| compound | case | functional | remark | result |
|---|---|---|---|---|
| elementary reaction SiH4* → SiH3* + H* on the Si-terminated (111) surface of C54-phase TiSi2 at a preadsorbed Cl coverage of 10.3 nm⁻² | 1.36 nm² surface supercell | harmonic transition-state theory on r2SCAN+rVV10//rev-vdW-DF2 | the same calculation in rev-vdW-DF2 missed its lab check on clean surfaces' barriers; the surface itself rearranges; the layer rearranges into a lower form than its reference; the layer has a lower arrangement that the search missed; counts from the reactant's rearranged layer; the top may be too high, as its layer is in a higher form than the reactant's; may include a further rebuilding of the surface | log10 kf(200 °C) in s⁻¹ 1.0 |
| RuCl4(a) → RuCl3(a) + Cl(a) on RuAl(110)-Al/Ru | - | harmonic transition-state theory on rev-vdW-DF2 | this method missed its lab check on barriers; it probably has a faster way to split | log10 kf(200 °C) in s⁻¹ 7.7; log10 kf(300 °C) in s⁻¹ 8.6; log10 kf(400 °C) in s⁻¹ 9.2; common logarithm of the rate constant of the back reaction in s⁻¹ per site, at 300 °C and unit coverages 10.4; reactive sticking coefficient at 300 °C (log10) 0.0 |
| on Ru(0001), the step Ru(cyclo-CCHCHCHCH)(a) → Ru(a) + cyclo-CCHCHCHCH(a) | - | harmonic transition-state theory on r2SCAN+rVV10//rev-vdW-DF2 | the same calculation in rev-vdW-DF2 missed its lab check on barriers; an adsorbate's ring lies on the surface, and has nearly left its metal | log10 kf(200 °C) in s⁻¹ 3.9; log10 kf(300 °C) in s⁻¹ 5.5; log10 kf(400 °C) in s⁻¹ 6.7 |
| the reaction TaH2(NH2)Cp2* → TaH(NH2)Cp2* + H* on N-terminated ε-TaN(10-11) | - | harmonic transition-state theory on RPBE//rev-vdW-DF2 | an H atom lies under the surface at this top, so a lower path may exist | log10 kf(200 °C) in s⁻¹ 4.4; log10 kf(300 °C) in s⁻¹ 5.9; log10 kf(400 °C) in s⁻¹ 7.0 |
| reaction Al(C2H5)(Cp)* → Al(C2H5)* + (Cp)* on Al/Cu-terminated η2-CuAl(001) (axes b < c < a) | - | harmonic transition-state theory on optB88-vdW//rev-vdW-DF2 | the same calculation in rev-vdW-DF2 missed its lab check on barriers | log10 kf(200 °C) in s⁻¹ 12.3; log10 kf(300 °C) in s⁻¹ 12.3; log10 kf(400 °C) in s⁻¹ 12.3; common logarithm of the rate constant of the back reaction in s⁻¹ per site, at 300 °C and unit coverages 8.0 |
| the reaction Ir(CH2CHCHCH2)(Cp)* → Ir(CH2CHCHCH2)* + (Cp)* on Ir(211) precovered with 7.7 O per nm² | 1.82 nm² cell | harmonic transition-state theory on rev-vdW-DF2 | this method missed its lab check on clean surfaces' barriers; the barrier may be too high, as the path starts above the reactants' lowest state; DFT didn't follow the whole path; may be too fast, as any rise to the separated fragments isn't counted | log10 kf(200 °C) in s⁻¹ -6.4; log10 kf(300 °C) in s⁻¹ -3.2; log10 kf(400 °C) in s⁻¹ -0.9; log₁₀ of the reaction probability per gas-surface collision at 300 °C, without blocking by the layer -2.3 |
| surface reaction PH(ads) → H(ads) + P(ads) on Al-terminated NiAl(100) | - | harmonic transition-state theory on r2SCAN+rVV10//rev-vdW-DF2 | the same calculation in rev-vdW-DF2 missed its lab check on barriers | log10 kf(200 °C) in s⁻¹ 4.0; log10 kf(300 °C) in s⁻¹ 5.6; log10 kf(400 °C) in s⁻¹ 6.7; common logarithm of the rate constant of the back reaction in s⁻¹ per site, at 300 °C and unit coverages -0.3 |
| the reaction CH3CH2I* → CH3CHI* + H* on Mo(110) precovered with 2.7 CH2CHCH2 per nm² | 1.12 nm² cell | harmonic transition-state theory on r2SCAN+rVV10//rev-vdW-DF2 | the same calculation in rev-vdW-DF2 missed its lab check on clean surfaces' barriers; the barrier may be too high, as the path starts above the reactants' lowest state; may be too fast, as any rise to the separated fragments isn't counted; a reactant or product has no intact minimum; further bonds break past the saddle | log10 kf(200 °C) in s⁻¹ 4.6; log10 kf(300 °C) in s⁻¹ 6.0; log10 kf(400 °C) in s⁻¹ 6.9 |